At the DFT-PBE level, MgCdZn2Sn2O8 (space group Pm) (remark: doubtful) shows a hole mass (harmonic mean over directions) of 1.894 m_e.